Simulation summary

- Sc6Al2CO (No. 225): HSE bulk modulus K 108 GPa